First-principles data

crystal; symmetry; system; functional; remark; effective mass of electrons [m₀]; expt.
monoclinic CTi2O6; C2; -; GGA-PBEsol; doubtful; 1.87; -
24R-SiC; -; shear strain of +3.6% between the [0001] and [1-100] directions; GFN1-xTB (tight binding); -; 0.63; unstrained SiC (α, wurtzite, P63mc): electron mass = 0.6 m_e
hexagonal ordered W0.5Mo0.5Se2; P-6m2; -; PBE+D3(BJ); -; 0.49; -
trigonal K2GeF6; P-3m1; [0001] axis strained uniaxially by -1.5%; r²SCAN; -; 0.69; -
CaH2O2; -; sheet, on the lattice of CdH2O2; LDA+U; -; 0.72; -
monoclinic gallium aluminum oxide GaAlO3; Cm; -; GGA-PBE; -; 0.31; -
half-Heusler TiCoSb; -; at 6 GPa; GGA-PBEsol; -; 1.99; -
rhombohedral lead niobium oxide PbNb2O6; R3; +1.5% biaxial strain in (0001), no Poisson relaxation; GLLB-SC; doubtful; 4.59; -
hexagonal ordered W0.5Mo0.5Te2; P-6m2; -; rev-vdW-DF2; -; 0.46; -
AlB3N4; Pmm2; at 0.5 GPa; rev-vdW-DF2; doubtful; 0.73; -
trigonal lead zinc sulfide PbZn5S6; P3m1; -; GGA-PBE; -; 0.82; -
orthorhombic SnGe2SiO8; Imm2; at 4 GPa; DFT-LDA; -; 0.29; -
rhombohedral B5P3As2; R3m; -; MS2; -; 0.31; -
HfWO5; C2; +3.6% biaxial strain in the (100) plane, other dimensions held; GGA-PBEsol; -; 1.84; -
YLu2F9; P-3m1; -; GGA-PBEsol; -; 0.53; -
Mg2ZrTiO6; R3; -; GGA-PBEsol; doubtful; 2.34; -